aqueous cleavage of the Si-O bond of Si(OSiH3)2F-OSiH3 (a cluster model of SiO2) by water (helped by NH4⁺), 3 extra explicit H2O, [etchant] = 1 M, associative pathway
functional: r2SCAN-D4/SMD//B3LYP-D4
remark: this method missed its lab check
Gibbs free energy barrier at 25 °C (largest rise from the reactants or any preceding minimum): 60.9 kJ/mol
log₁₀(k_TST/s⁻¹) per bond (25 °C, [etchant] = 1 M): 2.1

aqueous cleavage of the Si-H bond of Si-H at a corner of a ten-atom cage cut from silicon and capped with H, as on a (111) face (a cluster model of silicon) by OH⁻, 3 extra explicit H2O, [etchant] = 1 M, associative pathway
functional: LC-ωPBE-D3(BJ)/SMD//B3LYP-D4
remark: this method missed its lab check
Gibbs free energy barrier at 25 °C (largest rise from the reactants or any preceding minimum): 107.8 kJ/mol
log₁₀(k_TST/s⁻¹) per bond (25 °C, [etchant] = 1 M): -6.1